{"compound": "rhombohedral MoS₂", "system": "point defect Pᵢ", "method": "DFT-HSE06", "remark": "a lower state may be missing; this method missed its lab check", "transition level above valence band (0/-1) [eV]": 0.08}
{"compound": "initially bare β-Si3N4(10-10), then modified (2 N replaced by 3 O: 3.0 per nm²)", "system": "recoil ejection of SiO from the surface, kick along the outward normal to the group SiO as a whole with ligands that it shared with its neighbours, which has 2 Si-N, 1 Si-O and 1 O-Si bonds to the surface and whose Si lies 0.88 Å below the highest atom, 1.32 nm² cell at 0 K, one trajectory after a recoil of 13.9 eV", "method": "r2SCAN molecular dynamics", "angle of its flight from the normal (as the SiO2 comes clear) [degrees]": 47, "kinetic energy of its lateral motion (as the SiO2 comes clear) [eV]": 0.61, "kinetic energy of its rotation and vibration (as the SiO2 comes clear) [eV]": 0.73, "kinetic energy of the slab (as the SiO2 comes clear) [eV]": 2.19, "largest displacement in the slab (as the SiO2 comes clear) [Å]": 0.85}
{"compound": "4H-SiC", "system": "F_{C}-Be_{Si}, 4H polytype, charge 0, spin 1/2, on the hexagonal site of Si and the quasi-cubic site of C, about C1 symmetry, nucleus: C with 4 Si at 1.88 to 1.89 Å, 4.6 Å from the atom with the most spin", "method": "DFT-HSE06", "remark": "this charge is never the stable one", "isotropic ¹³C hyperfine coupling a [MHz]": 17.5, "axial ¹³C hyperfine coupling b (A∥ = a + 2b) [MHz]": 1.31, "net spin on the atom (in its Voronoi cell) [electrons]": 0.014, "net s spin on the atom (in its PAW sphere) [electrons]": 0.003, "net p spin on the atom (in its PAW sphere) [electrons]": 0.007}
{"compound": "gas-phase abstraction Rh(EtCp)(chd) + OH → Rh(cyclo[C(CH2CH2)CHCHCHCH])(chd) + H2O", "system": "chd: 1,3-cyclohexadiene", "method": "transition-state theory with Eckart tunneling on ωB97M-V//ωB97X-D3(BJ)", "remark": "not checked against measurements; overstated, as the saddle lies below the reactants", "log10 of the reaction probability per collision (100 °C, high-pressure limit)": -3.6, "log10 of the reaction probability per collision (200 °C, high-pressure limit)": -3.8, "log10 of the reaction probability per collision (300 °C, high-pressure limit)": -3.8, "log10 of the reaction probability per collision (400 °C, high-pressure limit)": -3.9}